Calculated properties

| Formula | Space group | Method | Result |
|---|---|---|---|
| Sc2MgInN | No. 123 | r2SCAN meta-GGA | interband ε2 (3 eV) 14; interband ε2 (5 eV) 7.2 |
| Ca2AcSnN | No. 123 | r2SCAN+rVV10 | interband ε2 (0.5 eV) 12; interband ε2 (0.75 eV) 9.8; interband ε2 (1 eV) 8.0; interband ε2 (1.25 eV) 7.5; interband ε2 (1.5 eV) 7.5; interband ε2 (2 eV) 8.0 |